Computed values

[transition-state theory on RPBE with PBEsol's prefactor] isolated manganese adatom on the (111) surface of platinum subjected to 1.5% tensile biaxial strain (remark: not checked against measurements; only a scale, as the barrier is under 3 kT): rate per path of hopping in the easiest direction (400 °C) = 2.5e+11 s⁻¹
[transition-state theory on RPBE with PBEsol's prefactor] single Mg atom adsorbed on Ru(10-10) (remark: the same calculation in r2SCAN+rVV10 missed its lab check on barriers; the program warned about an electronic state; the slab's magnetism may be an artefact; only a scale, as the barrier is under 3 kT): rate per path of hopping in the easiest direction (250 °C) = 3.2e+11 s⁻¹, rate per path of hopping in the easiest direction (400 °C) = 5.8e+11 s⁻¹
[transition-state theory on r²SCAN+rVV10] single Y adatom on a WSe2 monolayer (remark: this method missed its lab check on barriers; the prefactor is assumed, and may be tenfold off): rate per path of hopping in the easiest direction (25 °C) = 12000 s⁻¹, rate per path of hopping in the easiest direction (100 °C) = 860000 s⁻¹, rate per path of hopping in the easiest direction (250 °C) = 1.2e+08 s⁻¹, rate per path of hopping in the easiest direction (400 °C) = 2e+09 s⁻¹
[transition-state theory on PBEsol with r²SCAN+rVV10's prefactor] adsorbed Ti monomer on compressively strained Mo(110) (3%, biaxial) (remark: not checked against measurements): rate per path of hopping in the easiest direction (25 °C) = 4.3e+07 s⁻¹, rate per path of hopping in the easiest direction (100 °C) = 4.1e+08 s⁻¹, rate per path of hopping in the easiest direction (250 °C) = 5.4e+09 s⁻¹, rate per path of hopping in the easiest direction (400 °C) = 2.3e+10 s⁻¹
[transition-state theory on r²SCAN+rVV10] single Cr adatom on clean TiC(100) (remark: this method missed its lab check on barriers): rate per path of hopping in the easiest direction (25 °C) = 4.4e+08 s⁻¹, rate per path of hopping in the easiest direction (100 °C) = 1.9e+09 s⁻¹, rate per path of hopping in the easiest direction (250 °C) = 1e+10 s⁻¹, rate per path of hopping in the easiest direction (400 °C) = 2.6e+10 s⁻¹
[transition-state theory on RPBE with PBEsol's prefactor] single Bi atom adsorbed on Ti(0001) (remark: the same calculation in r2SCAN+rVV10 missed its lab check on barriers; only a scale, as the barrier is under 3 kT): rate per path of hopping in the easiest direction (25 °C) = 1.6e+11 s⁻¹, rate per path of hopping in the easiest direction (100 °C) = 2.4e+11 s⁻¹, rate per path of hopping in the easiest direction (250 °C) = 3.7e+11 s⁻¹, rate per path of hopping in the easiest direction (400 °C) = 4.7e+11 s⁻¹
[transition-state theory on HSE06//r²SCAN+rVV10 with r²SCAN+rVV10's prefactor] single Cu adatom on monolayer h-BN under 3% of biaxial tension (remark: the same calculation in r2SCAN+rVV10 missed its lab check on barriers; only a scale, as the barrier is under 3 kT): rate per path of hopping in the easiest direction (100 °C) = 1.4e+11 s⁻¹, rate per path of hopping in the easiest direction (250 °C) = 2.7e+11 s⁻¹, rate per path of hopping in the easiest direction (400 °C) = 4e+11 s⁻¹
[transition-state theory on RPBE with PBEsol's prefactor] single Sn atom adsorbed on Pd(111) (remark: the same calculation in r2SCAN+rVV10 missed its lab check on barriers; the slab's magnetism may be an artefact; only a scale, as the barrier is under 3 kT): rate per path of hopping in the easiest direction (250 °C) = 1.2e+11 s⁻¹, rate per path of hopping in the easiest direction (400 °C) = 2.2e+11 s⁻¹
[transition-state theory on r²SCAN+rVV10] a single Sb adatom on monolayer 1T-PtS2 (remark: this method missed its lab check on barriers; a lower route may have been missed; assumes that the spin changes freely along the path; functionals disagree on its spin; the prefactor is assumed, and may be tenfold off): rate per path of hopping in the easiest direction (25 °C) = 3.8e+10 s⁻¹, rate per path of hopping in the easiest direction (100 °C) = 1.3e+11 s⁻¹
[transition-state theory on HSE06//r²SCAN+rVV10 with r²SCAN+rVV10's prefactor] single Cr adatom on Cl-terminated Si(111) (one Cl per surface Si atom) (remark: the same calculation in r2SCAN+rVV10 missed its lab check on barriers; the adatom is metastable, as it's lower once it enters or rearranges the surface; the program warned about an electronic state): rate per path of hopping in the easiest direction (25 °C) = 1.3e+11 s⁻¹
[transition-state theory on RPBE with PBEsol's prefactor] single adatom of Co on Cu(111) with one quarter of its top-layer sites taken by Ru (remark: not checked against measurements; the slab's magnetism may be an artefact; the added element's arrangement is assumed): rate per path of hopping in the easiest direction (25 °C) = 24 s⁻¹, rate per path of hopping in the easiest direction (100 °C) = 4000 s⁻¹, rate per path of hopping in the easiest direction (250 °C) = 1.3e+06 s⁻¹, rate per path of hopping in the easiest direction (400 °C) = 3.3e+07 s⁻¹
[transition-state theory on PBEsol with r²SCAN+rVV10's prefactor] a single O adatom on Al(110) (remark: the same calculation in r2SCAN+rVV10 missed its lab check on barriers): rate per path of hopping in the easiest direction (25 °C) = 0.37 s⁻¹, rate per path of hopping in the easiest direction (100 °C) = 180 s⁻¹, rate per path of hopping in the easiest direction (250 °C) = 220000 s⁻¹, rate per path of hopping in the easiest direction (400 °C) = 1.1e+07 s⁻¹
[transition-state theory on r²SCAN+rVV10] single Nb adatom on the adsorbate-free W-terminated WC(0001) face (remark: this method missed its lab check on barriers): rate per path of hopping in the easiest direction (25 °C) = 530000 s⁻¹, rate per path of hopping in the easiest direction (100 °C) = 1.2e+07 s⁻¹, rate per path of hopping in the easiest direction (250 °C) = 4.2e+08 s⁻¹, rate per path of hopping in the easiest direction (400 °C) = 3.1e+09 s⁻¹
[transition-state theory on PBEsol with r²SCAN+rVV10's prefactor] single Ti adatom on a MoSe2 monolayer (remark: the same calculation in r2SCAN+rVV10 missed its lab check on barriers; a closer site of lower spin may have been missed): rate per path of hopping in the easiest direction (25 °C) = 540 s⁻¹, rate per path of hopping in the easiest direction (100 °C) = 65000 s⁻¹, rate per path of hopping in the easiest direction (250 °C) = 1.5e+07 s⁻¹, rate per path of hopping in the easiest direction (400 °C) = 3.1e+08 s⁻¹
[transition-state theory on RPBE with r²SCAN+rVV10's prefactor] a single Cr adatom on bare TaC(100) (remark: the same calculation in r2SCAN+rVV10 missed its lab check on barriers): rate per path of hopping in the easiest direction (25 °C) = 2.3e+06 s⁻¹, rate per path of hopping in the easiest direction (100 °C) = 3.2e+07 s⁻¹, rate per path of hopping in the easiest direction (250 °C) = 6.7e+08 s⁻¹, rate per path of hopping in the easiest direction (400 °C) = 3.6e+09 s⁻¹
[transition-state theory on r²SCAN+rVV10] a single Co adatom on one layer of pseudomorphic Pt on Ir(111) (remark: not checked against measurements; the added element's arrangement is assumed): rate per path of hopping in the easiest direction (25 °C) = 6.8e+09 s⁻¹, rate per path of hopping in the easiest direction (100 °C) = 1.8e+10 s⁻¹
[transition-state theory on RPBE with r²SCAN+rVV10's prefactor] single Co atom adsorbed on Ta(100) (remark: the same calculation in r2SCAN+rVV10 missed its lab check on barriers): rate per path of hopping in the easiest direction (25 °C) = 3.4e-10 s⁻¹, rate per path of hopping in the easiest direction (100 °C) = 8.7e-06 s⁻¹, rate per path of hopping in the easiest direction (250 °C) = 0.92 s⁻¹, rate per path of hopping in the easiest direction (400 °C) = 560 s⁻¹
[transition-state theory on rev-vdW-DF2] single Pt adatom, θ-TaN(0001) with full NH coverage in place of the next N (remark: the same calculation in r2SCAN+rVV10 missed its lab check on barriers; an idealized termination; the prefactor is assumed, and may be tenfold off): rate per path of hopping in the easiest direction (25 °C) = 1.2e+09 s⁻¹, rate per path of hopping in the easiest direction (100 °C) = 8.6e+09 s⁻¹, rate per path of hopping in the easiest direction (250 °C) = 8.5e+10 s⁻¹, rate per path of hopping in the easiest direction (400 °C) = 3.2e+11 s⁻¹
[transition-state theory on HSE06//r²SCAN+rVV10 with r²SCAN+rVV10's prefactor] isolated F adatom on a 1T-PtSe2 monolayer (remark: the same calculation in r2SCAN+rVV10 missed its lab check on barriers; may depend on the cell and k-mesh): rate per path of hopping in the easiest direction (25 °C) = 320 s⁻¹, rate per path of hopping in the easiest direction (100 °C) = 37000 s⁻¹, rate per path of hopping in the easiest direction (250 °C) = 8.5e+06 s⁻¹, rate per path of hopping in the easiest direction (400 °C) = 1.7e+08 s⁻¹
[transition-state theory on RPBE with PBEsol's prefactor] single Ir atom adsorbed on Zr(0001) (remark: the same calculation in r2SCAN+rVV10 missed its lab check on barriers; the adatom is metastable, as it's lower once it enters or rearranges the surface; the program warned about an electronic state; the slab's magnetism may be an artefact): rate per path of hopping in the easiest direction (25 °C) = 900000 s⁻¹, rate per path of hopping in the easiest direction (100 °C) = 1.8e+07 s⁻¹, rate per path of hopping in the easiest direction (250 °C) = 5.4e+08 s⁻¹, rate per path of hopping in the easiest direction (400 °C) = 3.5e+09 s⁻¹
[transition-state theory on r²SCAN+rVV10] single Nb adatom on clean NiSi(010) (Pnma setting with b as the shortest axis) (remark: this method missed its lab check on barriers; the adatom is only metastable, as it can enter the surface; the thin slab distorts; the surface is metastable, as it has a lower form): rate per path of hopping in the easiest direction (25 °C) = 1.2e-21 s⁻¹, rate per path of hopping in the easiest direction (100 °C) = 7.1e-15 s⁻¹, rate per path of hopping in the easiest direction (250 °C) = 3.8e-07 s⁻¹, rate per path of hopping in the easiest direction (400 °C) = 0.0075 s⁻¹
[transition-state theory on PBEsol with r²SCAN+rVV10's prefactor] isolated Na adatom on a 1T-HfS2 monolayer (remark: the same calculation in r2SCAN+rVV10 missed its lab check on barriers): rate per path of hopping in the easiest direction (25 °C) = 1.8e+10 s⁻¹, rate per path of hopping in the easiest direction (100 °C) = 5.1e+10 s⁻¹
[transition-state theory on RPBE with rev-vdW-DF2's prefactor] single Pb adatom on the adsorbate-free Ti-terminated TiN(111) face (remark: the same calculation in r2SCAN+rVV10 missed its lab check on barriers; the program warned about an electronic state; the slab's magnetism may be an artefact; only a scale, as the barrier is under 3 kT): rate per path of hopping in the easiest direction (25 °C) = 8.3e+10 s⁻¹, rate per path of hopping in the easiest direction (100 °C) = 1.4e+11 s⁻¹, rate per path of hopping in the easiest direction (250 °C) = 2.4e+11 s⁻¹, rate per path of hopping in the easiest direction (400 °C) = 3.3e+11 s⁻¹
[transition-state theory on PBEsol] single W atom adsorbed on a pseudomorphic Cu bilayer on Rh(111) (remark: not checked against measurements; a lower site may have been missed; the adatom is metastable, as it's lower once it enters or rearranges the surface; it's partly embedded in the top layer; functionals disagree on its spin; the added element's arrangement is assumed; the prefactor is assumed, and may be tenfold off): rate per path of hopping in the easiest direction (25 °C) = 220000 s⁻¹, rate per path of hopping in the easiest direction (100 °C) = 8.6e+06 s⁻¹, rate per path of hopping in the easiest direction (250 °C) = 6.2e+08 s⁻¹, rate per path of hopping in the easiest direction (400 °C) = 7e+09 s⁻¹